crystal, system, method, remark, reaction Gibbs energy Δ_rG at 200 °C and 1 bar [kJ mol⁻¹], reaction Gibbs energy Δ_rG at 300 °C and 1 bar [kJ mol⁻¹], reaction Gibbs energy Δ_rG at 400 °C and 1 bar [kJ mol⁻¹]
the gas-phase protolysis Pt(MeCp)(CH3)3 + HCl → Pt(CH3)3Cl + MeCpH, MeCpH: 1-methylcyclopentadiene, ωB97M-V//ωB97X-D3(BJ), this method missed its lab check on transition metals' reaction enthalpies, 26.3, 21.3, 16.4